Computed values

## Ni2Al3 (space group #164), Ge solute, rich limits from the elemental reference phases or the onset of spontaneous vacancy formation, neglecting secondary compound phases
RPBE on r2SCAN geometries results
remark: the same calculation in r2SCAN missed its lab check; this route is in doubt
equilibrium activation energy of diffusion by Ni vacancies, from its most stable site (Ni-rich): 6.75 eV
equilibrium activation energy of diffusion by Al vacancies, from its most stable site (Ni-rich): 2.40 eV
equilibrium activation energy of diffusion by Ni vacancies, from its most stable site (Al-rich): 2.78 eV
equilibrium activation energy of diffusion by Al vacancies, from its most stable site (Al-rich): 3.39 eV

## α-Al2O3 (0001) surface after substituting 2 F for O at 0.7 per square nanometre, starting from the bare surface, recoil ejection of AlF from the surface, outward-normal kick to the whole AlF group, 2 Al-O and 1 Al-F bonds to the surface, Al 1.63 Å below the highest atom, 1.37 nm² cell, 0 K
r2SCAN molecular dynamics results
remark: not checked against measurements
outward kinetic energy left to the AlF once it has escaped (estimated after a recoil of 15.34 eV): 0.83 eV

## SiH3CH3 adsorbed on Si-terminated tetragonal WSi2(112) precovered with 12.9 O per nm², 1.24 nm² cell
optB88-vdW//rev-vdW-DF2 results
remark: the same calculation in rev-vdW-DF2 missed its lab check on clean surfaces; the surface itself rearranges; may include a further rebuilding of the surface
adsorption energy (negative if bound): -0.69 eV

## α-quartz SiO2(0001) with 9.7 geminal silanols per nm² and an OH-for-F exchange density of 6.3 nm⁻², one impact of a neutral 50 eV Ar atom, at normal incidence, lateral offsets 0.42 Å from F at the top and 1.70 Å from H 0.1 Å down from the top, surface at 0 K
r2SCAN results
remark: not checked against measurements; a longer run might end differently; one trajectory, not a mean
lasting energy change (of the relaxed slab and whatever left it, at rest, over the untouched slab and the free projectile): 0.28 eV

## hydroxylated monoclinic HfO2(-111), with 2.3 terminal OH and 2.3 bridging OH per nm², Si atom (bonded to 2 Cl, and to O of the surface) of intact adsorbed SiCl2, coverage 0.76 per nm²
HSE06 ΔSCF on r2SCAN+rVV10 geometries results
remark: not checked against measurements; at best metastable, as a reacted form is lower
core-level Si 2p3/2 binding-energy shift (relative to Si bonded to 2 Cl in gaseous SiCl2): -2.58 eV

## non-crystalline In-Zn oxide of metal composition In:Zn = 1:2, Zn atom (neighbours O at 1.87, 1.88 and 1.93 Å; nearest metal Zn at 2.88 Å; 2.32 Å from the defect) at an O vacancy (charge +2; the missing O was bonded to 4 Zn; nearest metals Zn at 2.0 Å, Zn at 2.1 Å, Zn at 2.3 Å, Zn at 2.5 Å and Zn at 3.5 Å)
HSE06 on r2SCAN geometries results
remark: such values missed their lab check; a learned potential made the glass; includes a lasting rearrangement of the glass
quadrupole coupling C_Q of ⁶⁷Zn: 54.5 MHz
field-gradient asymmetry η: 0.21

## reaction Ru(PhEt)* → Ru(cyclo[C(CH2CH2)CHCHCHCHCH])* + H* on Ru(10-15) precovered with 13.3 O per nm², 1.35 nm² cell, PhEt: ethylbenzene
r2SCAN+rVV10//rev-vdW-DF2 results
remark: this method puts whole depositions too far uphill; the layer rearranges into a higher form than its reference, and a lower one may exist; the search may have missed a lower arrangement of the layer
reaction energy (each species adsorbed separately): 1.47 eV

## non-crystalline Ga-Zn oxide of metal composition Ga:Zn = 1:2, O atom (bonded to 4 Zn; 2.91 Å from the defect) at an O vacancy holding two H (charge 0; as two H on metals; the missing O was bonded to 4 Zn; nearest metals Zn at 1.6 Å, Zn at 1.8 Å, Zn at 2.3 Å, Zn at 2.6 Å and Zn at 3.4 Å)
r2SCAN results
remark: not checked against measurements; a learned potential made the glass; with the core hole its sign may differ
initial-state O 1s binding-energy shift (relative to its element's mean in the defect-free film): -0.49 eV
initial-state O 1s binding-energy shift (relative to the same atom without the defect): -0.08 eV

## aqueous-phase scission of the hafnium–oxygen bond in Hf(OH)F2-OHf(OH)3 (a molecular model for HfO2) by H3PO4, with 3 extra explicit water molecules and 1 M etchant, route where the new group first attaches to the metal
ωB97M-V/SMD//B3LYP-D4 results
remark: this method missed its lab check; the metal has fewer neighbors than in many solids, so may react far more easily than its film; the metal may hold too few waters; ωB97M-V's barriers on metals are below measured ones; forms with a further bridge, which can be much lower, were left out
Gibbs energy barrier at 25 °C (largest rise from the reactants or any minimum reached first, even off the path): 56.5 kJ/mol
log10 of the Eyring rate per bond in s⁻¹ (25 °C, 1 mol/L of etchant): 2.9

## (0001) surface of β-Si3N4 bearing 6.0 NH2 and 6.0 NH per square nanometer, band of the symmetric C-H stretch of CH2 bonded to two C (one mode per cell) at the reacting site after the step N-H* + Si(nPr)(OMe)3 → N-Si(nPr)(OMe)2* + MeOH, A_cell = 1.5 nm²
PBEsol results
remark: the product may have lower forms
mean length of the stretching bonds: 1.106 Å

## gallium(III) oxide (Ga2O3) (space group #167), corundum lattice, stretched along [10-10] with full lateral and shear relaxation
r2SCAN results
transverse strain (along [-12-10], at 12.5% tensile strain): -6.0 %

## Ti2AlC (space group #194), Ca replacing Ti (CaTi)
optB86b-vdW on r2SCAN geometries results
remark: not checked against measurements
solution energy (against bulk Ca and bulk Ti): 3.03 eV